{"formula": "TiHfNbC3", "sg": "I4mm", "case": "(110) surface, 8.9 Å film", "xc": "r²SCAN", "surface energy [J/m²]": 1.62}
{"formula": "TaW5Mo4", "sg": "P4/mmm", "case": "(110) surface, 6.7 Å film", "xc": "r2SCAN+rVV10+SOC", "remark": "doubtful: it includes the strain energy of another functional's geometry", "surface energy [J/m²]": 3.74}
{"formula": "Pt2Sc3Sn3", "sg": "P-62m", "case": "(10-10) face, 6.4 Å thick film", "xc": "WC", "remark": "doubtful: it includes the strain energy of another functional's geometry", "surface energy [J/m²]": 1.57}
{"formula": "Cu6Pd5Pt", "sg": "Cmmm", "case": "(010) face, 6.3 Å thick film", "xc": "HSE06", "remark": "doubtful: it includes the strain energy of another functional's geometry", "surface energy [J/m²]": 1.43}
{"formula": "FePtTa4", "sg": "P4/mcc", "case": "(101) face, 7.9 Å thick film", "xc": "PET-OMat-S (machine-learned potential)", "surface energy [J/m²]": 2.41}
{"formula": "CrP4", "sg": "C2/c", "case": "(001) face, 10.6 Å thick film", "xc": "LDA", "remark": "doubtful: it includes the strain energy of another functional's geometry", "surface energy [J/m²]": 1.18}
{"formula": "AsBaSbZn2", "sg": "P4/nmm", "case": "(100) face, 4.8 Å thick film", "xc": "LDA", "surface energy [J/m²]": 0.62}
{"formula": "Ti2TaAl3", "sg": "Cmmm", "case": "(010) surface, 17.8 Å film", "xc": "MS-B86bl", "remark": "doubtful: it includes the strain energy of another functional's geometry", "surface energy [J/m²]": 1.65}
{"formula": "Co2IrSc4", "sg": "R-3m", "case": "(10-11) face, 11.2 Å thick film", "xc": "optPBE-vdW", "remark": "doubtful: it includes the strain energy of another functional's geometry", "surface energy [J/m²]": 1.65}
{"formula": "ordered In0.75Al0.25Sb", "sg": "P3m1", "case": "(11-20) face, 11.3 Å thick film", "xc": "PET-OMAD-S (machine-learned potential)", "surface energy [J/m²]": 0.40}
{"formula": "FeO5Ti2", "sg": "Cmcm", "case": "(001) face, 10.0 Å thick film", "xc": "r2SCAN+rVV10", "remark": "doubtful: it includes the strain energy of another functional's geometry", "surface energy [J/m²]": 1.40}
{"formula": "CuNiZr2", "sg": "P21/m", "case": "(001) face, 17.8 Å thick film", "xc": "vdW-DF3-opt1", "remark": "doubtful: it includes the strain energy of another functional's geometry", "surface energy [J/m²]": 2.19}
{"formula": "Al5Co2Rh2Ru", "sg": "Cm", "case": "(010) face, 4.1 Å thick film", "xc": "r²SCAN", "surface energy [J/m²]": 2.27}
{"formula": "Cd3Se2Te", "sg": "Fdd2", "case": "(010) face, 6.6 Å thick film", "xc": "r²SCAN", "surface energy [J/m²]": 0.33}
{"formula": "CoSe2", "sg": "C2/m", "case": "(100) face, 8.8 Å thick film", "xc": "HSE06", "remark": "doubtful: it includes the strain energy of another functional's geometry", "surface energy [J/m²]": 0.76}
{"formula": "La2O2Sb", "sg": "I4/mmm", "case": "(101) face, 11.5 Å thick film", "xc": "HSE06", "remark": "doubtful: it includes the strain energy of another functional's geometry", "surface energy [J/m²]": 0.63}
{"formula": "Au3Sc4Sn", "sg": "R-3m", "case": "(10-10) face, 5.6 Å thick film", "xc": "r²SCAN", "surface energy [J/m²]": 1.16}
{"formula": "Ag2Cu3Pt", "sg": "R3m", "case": "(11-20) face, 6.8 Å thick film", "xc": "PET-OMat-S (machine-learned potential)", "surface energy [J/m²]": 1.26}
{"formula": "AlMoNbTi", "sg": "P4mm", "case": "(110) face, 4.6 Å thick film", "xc": "r2SCAN+D3(BJ)-ATM+SOC", "surface energy [J/m²]": 2.47}
{"formula": "PtIn5", "sg": "I4/mcm", "case": "(110) surface, 10.5 Å film", "xc": "GGA-PBEsol", "surface energy [J/m²]": 0.67}
{"formula": "BeZn2Se2Te", "sg": "P3m1", "case": "(11-20) surface, 9.9 Å film", "xc": "CHGNet 0.3.0 (machine-learned potential)", "surface energy [J/m²]": 0.26}
{"formula": "AlC2Hf4Te", "sg": "P-6m2", "case": "(11-20) face, 5.0 Å thick film", "xc": "optB88-vdW", "remark": "doubtful: it includes the strain energy of another functional's geometry", "surface energy [J/m²]": 1.98}
{"formula": "LiNaSe2Zn", "sg": "C2/m", "case": "(110) face, 15.2 Å thick film", "xc": "GGA-PBEsol", "surface energy [J/m²]": 0.49}
{"formula": "InSe2Y", "sg": "R3m", "case": "(11-20) face, 6.1 Å thick film", "xc": "HSE06", "surface energy [J/m²]": 0.54}
{"formula": "BiMg6Sn5", "sg": "Immm", "case": "(001) face, 7.2 Å thick film", "xc": "PET-OMat-S (machine-learned potential)", "surface energy [J/m²]": 0.44}
{"formula": "Rb2Se5", "sg": "C2/m", "case": "(010) surface, 12.7 Å film", "xc": "PET-OMat-S+D3(BJ) (machine-learned potential)", "surface energy [J/m²]": 0.39}
{"formula": "KHSeO3", "sg": "P-1", "case": "(001) surface, 11.7 Å film", "xc": "GGA-PBEsol", "surface energy [J/m²]": 0.10}
{"formula": "Au3InSb2", "sg": "I4/mmm", "case": "(110) face, 5.6 Å thick film", "xc": "vdW-DF", "remark": "doubtful: it includes the strain energy of another functional's geometry", "surface energy [J/m²]": 0.46}
{"formula": "Au3GeLa", "sg": "Cm", "case": "(010) face, 13.0 Å thick film", "xc": "GGA-PBEsol", "surface energy [J/m²]": 1.07}
{"formula": "Mg2Nb2O7", "sg": "C2/m", "case": "(110) surface, 5.2 Å film", "xc": "GGA-PBEsol", "surface energy [J/m²]": 0.82}
{"formula": "Au2Ca2La", "sg": "P4/mbm", "case": "(101) face, 7.6 Å thick film", "xc": "HISS", "remark": "doubtful: it includes the strain energy of another functional's geometry", "surface energy [J/m²]": 0.83}
{"formula": "Au2Pd6Zr", "sg": "C2/m", "case": "(100) face, 4.2 Å thick film", "xc": "SevenNet-0 (machine-learned potential)", "surface energy [J/m²]": 1.29}